Computed values

Crystal	Symmetry	System	Functional	Remark	Result
hexagonal Co₂Al₅	P6₃/mmc	-	AM05	-	density of states within about 0.4 eV of the Fermi level 0.284 states/eV per atom
CaZrRh2In10	Pmmm	-	WC	-	density of states within about 0.4 eV of the Fermi level 0.422 states/eV per atom
CrVO4-type vanadium(III) orthophosphate	-	-	PBEsol	not the ground state; doubtful	density of states within about 0.4 eV of the Fermi level 0.451 states/eV per atom; spin polarisation near the Fermi level 99.96 %
orthorhombic FeCoB	Pbcm	-	LAK	-	density of states within about 0.4 eV of the Fermi level 0.481 states/eV per atom; spin polarisation near the Fermi level -47.21 %; largest spin moment on one atom 2.642 μB
rhombohedral Sr₃CdIrO₆	R3̄c	+0.8% biaxial strain in the (0001) plane	LDA	doubtful	density of states within about 0.4 eV of the Fermi level 0.365 states/eV per atom; spin polarisation near the Fermi level -28.87 %
monoclinic TiHf₂NbO₈	P2	-0.75% uniaxial strain along [010]	PBEsol	doubtful: the average over energy may be far from the value at the Fermi level itself, and can even change the other way	density of states within about 0.4 eV of the Fermi level 0.330 states/eV per atom; spin polarisation near the Fermi level 52.10 %
trigonal Al₃B₃N₅Sb	P3m1	-	SCAN	doubtful: the cells may differ in a second way, such as a distortion that only some of them made, so their differences needn't come from the stated change	density of states within about 0.4 eV of the Fermi level 0.130 states/eV per atom
Ta2SSe3	Pm	-	TPSS	doubtful: the average over energy may be far from the value at the Fermi level itself, and can even change the other way	density of states within about 0.4 eV of the Fermi level 0.609 states/eV per atom
orthorhombic PdNi₃Si₈	Cmmm	-	LDA	-	density of states within about 0.4 eV of the Fermi level 0.298 states/eV per atom
monoclinic Sn₅Si₆	C2/c	at 2 GPa	PBEsol	-	density of states within about 0.4 eV of the Fermi level 0.455 states/eV per atom
orthorhombic Ta₅NbC₆	Pmmm	+1.5% biaxial strain in the (001) plane	PBEsol	-	density of states within about 0.4 eV of the Fermi level 0.324 states/eV per atom; energy relative to the unstrained cell 10.31 meV/atom; mean in-plane stress, positive in tension 10.05 GPa
Hf2Zr3Se10	C2/m	-	PBE	doubtful	density of states within about 0.4 eV of the Fermi level 0.340 states/eV per atom
orthorhombic Ti₂NbN₃	Pmmm	-	LDA	-	density of states within about 0.4 eV of the Fermi level 0.444 states/eV per atom
trigonal Ta₄WVC₆	P3m1	-2.4% biaxial strain in the (0001) plane	rev-vdW-DF2	-	density of states within about 0.4 eV of the Fermi level 0.364 states/eV per atom; energy relative to the unstrained cell 22.62 meV/atom; mean in-plane stress, positive in tension -16.36 GPa
monoclinic HfTi₂VS₈	P2	-	AM05	-	density of states within about 0.4 eV of the Fermi level 0.347 states/eV per atom; spin polarisation near the Fermi level 61.59 %; largest spin moment on one atom 0.780 μB
ZrTi4Nb3N8	R3m	+3% uniaxial strain along [0001], other dimensions held	r2SCAN	-	density of states within about 0.4 eV of the Fermi level 0.422 states/eV per atom; energy relative to the unstrained cell 13.31 meV/atom; uniaxial stress, positive in tension 13.37 GPa
HfTi2VO8	Cmmm	-	PBE	doubtful	density of states within about 0.4 eV of the Fermi level 0.266 states/eV per atom; spin polarisation near the Fermi level 96.82 %
trigonal InB₂N₃	P3m1	-	WC	doubtful: the average over energy may be far from the value at the Fermi level itself, and can even change the other way	density of states within about 0.4 eV of the Fermi level 0.201 states/eV per atom
orthorhombic NiNb₂S₅	Cmcm	-2.25% biaxial strain in the (010) plane, other dimensions held	PBE+D3(BJ)	-	density of states within about 0.4 eV of the Fermi level 0.296 states/eV per atom; energy relative to the unstrained cell 10.82 meV/atom; mean in-plane stress, positive in tension -4.082 GPa
monoclinic Hf₅NbN₆	C2/m	-1.5% biaxial strain in the (001) plane	PBE	-	density of states within about 0.4 eV of the Fermi level 0.301 states/eV per atom; energy relative to the unstrained cell 8.379 meV/atom; mean in-plane stress, positive in tension -7.779 GPa
tetragonal Mn₃NiN (manganese nickel nitride)	P4̄m2	+2.4% biaxial strain in the (001) plane	AM05	-	density of states within about 0.4 eV of the Fermi level 0.896 states/eV per atom; largest spin moment on one atom 2.530 μB
orthorhombic VTa₂NbS₈	Pmmm	-	RPBE	-	density of states within about 0.4 eV of the Fermi level 0.525 states/eV per atom; spin polarisation near the Fermi level 20.91 %; largest spin moment on one atom 1.276 μB
CoNiSb6	C2/m	+2% biaxial strain in the (001) plane	PBE	doubtful	density of states within about 0.4 eV of the Fermi level 0.423 states/eV per atom
G-phase Ti₆Ni₁₆Ge₇	-	+3.6% biaxial strain in the (110) plane, other dimensions held	r2SCAN	-	density of states within about 0.4 eV of the Fermi level 0.709 states/eV per atom
C14 ScFe₂	P6₃/mmc	+2% biaxial strain in the (0001) plane, other dimensions held	PBEsol	-	density of states within about 0.4 eV of the Fermi level 0.947 states/eV per atom; spin polarisation near the Fermi level 4.75 %; largest spin moment on one atom 1.649 μB; energy relative to the unstrained cell 10.13 meV/atom; mean in-plane stress, positive in tension 6.258 GPa
tetragonal Fe₄Pt₅Ni₇	P4̄m2	+1.5% shear strain between [100] and [001]	PBEsol	-	density of states within about 0.4 eV of the Fermi level 0.901 states/eV per atom; spin polarisation near the Fermi level -51.42 %; largest spin moment on one atom 3.025 μB; energy relative to the unstrained cell 1.119 meV/atom; shear stress 1.968 GPa
monoclinic TaPt₃S₆Se₂	P2/m	+1% biaxial strain in the (100) plane	GFN1-xTB (tight binding)	doubtful: the average over energy may be far from the value at the Fermi level itself, and can even change the other way	density of states within about 0.4 eV of the Fermi level 0.355 states/eV per atom
Hf4Ti3N7	R-3m	-	r2SCAN	-	density of states within about 0.4 eV of the Fermi level 0.346 states/eV per atom
hexagonal ordered HfTa₀.₅Nb₀.₅N₂	P6̄m2	P-6m2 order with 20% unlike pairs	r2SCAN	-	density of states within about 0.4 eV of the Fermi level 0.303 states/eV per atom; energy relative to the P3m1 order with 20% unlike pairs 8.354 meV/atom
Ta2Mo2S5Se3	Pm	-	LDA	doubtful	density of states within about 0.4 eV of the Fermi level 0.465 states/eV per atom
tetragonal MgCd₂Mn₃Te₆	P4/mmm	at 1 GPa	PBE	-	density of states within about 0.4 eV of the Fermi level 0.371 states/eV per atom; spin polarisation near the Fermi level -4.22 %; largest spin moment on one atom 4.309 μB
orthorhombic Co₃NiSi₈	Cmmm	-	PBE	-	density of states within about 0.4 eV of the Fermi level 0.282 states/eV per atom